TM predicts that Mo5Ni6Al (Immm) (on the lattice of Fe5Ni6Al) has a calculated band gap of 0.00 eV. DFT-HSE06 predicts that hemusite (Cu6SnMoS8) (at 4 GPa) has a calculated band gap of 1.70 eV. DFT-HSE06 gives Cs2MgGe (Cmcm) (on the lattice of Cs2MgPb) a calculated band gap of 0.16 eV. DFT-HSE06 predicts that chalcopyrite CGSe (+1.6% biaxial strain in the (110) plane) has a calculated band gap of 1.34 eV. Measurements on unstrained CuGaSe2 (chalcopyrite, I-42d) find a band gap of 1.68 eV (300 K).